hybrid DFT (HSE06) run on FeCoNi in No. 62, (001) surface plane, 3.7 Å film finished: DOS within ~0.2 eV of EF = 0.319 states/eV per atom, spin polarisation near the Fermi level = -33.83 %, largest local spin magnetic moment μ_spin = 3.376 μ_B
DFT-PBEsol run on CaLa2As2 in No. 127, (100) surface plane, 12.0 Å film finished: DOS within ~0.2 eV of EF = 0.840 states/eV per atom
HISS+SOC run on InPd4Sb3, (010) film, about 11 Å thick (on the ordered crystal's own axes) (remark: doubtful: the cells may differ in a second way, such as a distortion that only some of them made, so their differences needn't come from the stated change) finished: DOS within ~0.2 eV of EF = 0.471 states/eV per atom
BEEF-vdW run on ScTi2Ga4 in No. 139, (101) surface plane, 8.3 Å film finished: DOS within ~0.2 eV of EF = 0.977 states/eV per atom
DFT (r2SCAN) run on Fe2O3 in No. 167, (10-11) surface plane, 5.8 Å film finished: DOS within ~0.2 eV of EF = 0.361 states/eV per atom, spin polarisation near the Fermi level = 24.42 %, largest local spin magnetic moment μ_spin = 3.195 μ_B
DFT (r2SCAN) run on MgPdF4 in No. 65, (010) surface plane, 6.7 Å film finished: DOS within ~0.2 eV of EF = 1.177 states/eV per atom
r²SCAN+SOC run on Au8Ge in No. 139, (110) surface plane, 6.2 Å film (remark: doubtful) finished: DOS within ~0.2 eV of EF = 0.377 states/eV per atom
DFT-PBEsol run on ScMnPt2 in No. 139, (100) surface plane, 6.1 Å film finished: DOS within ~0.2 eV of EF = 0.646 states/eV per atom, spin polarisation near the Fermi level = -20.27 %, largest local spin magnetic moment μ_spin = 4.157 μ_B
DFT-PBEsol run on Co3PdNi in No. 63, (010) surface plane, 11.2 Å film finished: DOS within ~0.2 eV of EF = 0.854 states/eV per atom, spin polarisation near the Fermi level = -62.84 %, largest local spin magnetic moment μ_spin = 1.811 μ_B
DFT (r2SCAN) run on γ-FeSi2, (110) surface plane, 9.4 Å film finished: DOS within ~0.2 eV of EF = 0.653 states/eV per atom
DFT (r2SCAN) run on Au2GeSb in No. 59 finished: DOS within ~0.2 eV of EF = 0.391 states/eV per atom
hybrid DFT (HSE06) run on MoGeSi in No. 129, (100) surface plane, 8.5 Å film finished: DOS within ~0.2 eV of EF = 0.318 states/eV per atom